Within revPBE, the (10-10) face of gallium nitride (GaN) (film 5.6 angstroms in thickness) (remark: doubtful: it includes the strain energy of another functional's geometry) is found to have a surface energy γ of 1.41 J/m^2.
Within DFT-r2SCAN, the (001) face of rock-salt yttrium bismuthide in Fm-3m (film 18.7 angstroms in thickness) (remark: doubtful: it includes the strain energy of another functional's geometry) is found to have a surface energy γ of 0.51 J/m^2.
Within PET-MAD-S 1.6 (machine-learned potential), the (100) face of SnSi2CGe2 in Imm2 (film 7.7 angstroms in thickness) is found to have a surface energy γ of 1.25 J/m^2.
The (010) face of CoNiGeSi in Pmc21 (film 5.9 angstroms in thickness) was studied in PET-OMat-S (machine-learned potential), where its surface energy γ equals 1.88 J/m^2.
Within DFT-PBE, the (11-20) surface of hexagonal WC in P-6m2 (5.8 Å film) is found to have a surface energy γ of 3.77 J/m^2. Experiment gives WC (P-6m2) a mean surface energy of 2.8 J/m².
Within DFT-PBE, the (11-20) surface of 2H-CuAlO2 in P63/mmc (4.3 Å film) is found to have a surface energy γ of 1.36 J/m^2.
Within PET-OMAD-S+D3(BJ) (machine-learned potential), the (010) face of YIn2N3 in Immm (film 4.8 angstroms in thickness) is found to have a surface energy γ of 1.34 J/m^2.
Within DFT-r2SCAN, the (100) surface of Ga6P3Sb2As in C2 (18.4 Å film) is found to have a surface energy γ of 0.62 J/m^2.